Computed values

When Y₂Pd₃Sn₅ (Cmc2₁) is calculated with r²SCAN, the states at the Fermi level per eV per atom of its element (Y 4d) is 0.53, the states at the Fermi level per eV per atom of its element (Pd 4d) is 0.23, the states at the Fermi level per eV per atom of its element (Sn 5s) is 0.13 and the states at the Fermi level per eV per atom of its element (Sn 5p) is 0.29.
When Hf5Ti5Ge6 (Amm2) is calculated with r²SCAN, the formation energy is -0.80 eV/atom.
When Cs₂LiEuBr₆ (Fm3̄m) is calculated with r²SCAN+rVV10, the largest spin moment within a sphere is 6.25 μB.
When ZrCo₄Ga₃ (R3̄m) is calculated with r²SCAN, the field gradient Vzz (Zr) is -2.23 ×10²¹ V/m², the field gradient's asymmetry (Zr) is 0.37, the quadrupole coupling size (Zr) is 9.49 MHz and the highest NQR line (Zr) is 2.78 MHz.
When Li₃Cu₂O₄ (C2/m) is calculated with r²SCAN, the bulk modulus is 73 GPa.
We ran r²SCAN on Sc₃AuAl₃Ge₂ (P6̄2m) and found that its theoretical band gap is 0.00 eV.
We ran r²SCAN on CsMoO₂F₃ (Imma) and found that its field gradient Vzz (Cs) is 6.33 ×10²¹ V/m², its field gradient's asymmetry (Cs) is 0.09, its quadrupole coupling size (Cs) is 0.525 MHz, its highest NQR line (Cs) is 0.112 MHz, its field gradient Vzz (Mo) is -6.47 ×10²¹ V/m² and its field gradient's asymmetry (Mo) is 0.05.
When CsCa(N3)3·H2O (P-1) is calculated with r²SCAN, the elastic constant (C44) is 8.1 GPa, the elastic constant (C55) is 5.0 GPa, the elastic constant (C66) is 12.2 GPa, the elastic constant (C14) is -2.9 GPa, the elastic constant (C15) is 1.4 GPa and the elastic constant (C16) is 0.6 GPa.
When CaMn₂Ge₂ (I4/mmm) is calculated with r²SCAN, the states at the Fermi level per eV per atom of its element (Ca 3d) is 0.12, the states at the Fermi level per eV per atom of its element (Mn 3d) is 0.34, the states at the Fermi level per eV per atom of its element (Ge 4s) is 0.016 and the states at the Fermi level per eV per atom of its element (Ge 4p) is 0.13.
We ran HSE on Na₄O(CO₃) (P1) and found that its theoretical least direct gap is 3.27 eV and its theoretical band gap with spin-orbit coupling is 3.27 eV.
When ScTe₅ (Cm) is calculated with r²SCAN+rVV10, the states at the Fermi level per eV per atom of its element (Sc 3d) is 0.12, the states at the Fermi level per eV per atom of its element (Te 5s) is 0.008 and the states at the Fermi level per eV per atom of its element (Te 5p) is 0.24.
We ran r²SCAN on Ca2PtSnO6 (P21/c) and found that its bulk modulus is 175 GPa.